## Be2Ge2P3Sb (space group C2)
PBEsol results
remark: without LO-TO splitting
highest zone-center phonon: 601 cm-1

## GaFeI6 (space group Cm)
MACE-MPA-0+D3(BJ) (machine-learned potential) results
remark: without LO-TO splitting
highest zone-center phonon: 260 cm-1

## Hf3VFe4 (space group P4/mmm)
r2SCAN results
remark: doubtful; without LO-TO splitting
highest zone-center phonon: 266 cm-1

## Ga12Zr (space group Fm-3m)
HISS results
remark: without LO-TO splitting
highest zone-center phonon: 331 cm-1

## PtTa (space group Pm-3m)
PET-OMat-S (machine-learned potential) results
remark: without LO-TO splitting
highest zone-center phonon: 50 cm-1

## ZnHg2CdS4 (space group P3m1)
PBEsol results
remark: without LO-TO splitting
highest zone-center phonon: 318 cm-1

## Zn2Mg2CsAs3 (space group Pmmm)
PET-MAD-S 1.6 (machine-learned potential) results
remark: without LO-TO splitting
highest zone-center phonon: 307 cm-1

## HgMg2Se2Te (space group Cm)
PET-OMat-S (machine-learned potential) results
remark: without LO-TO splitting
highest zone-center phonon: 270 cm-1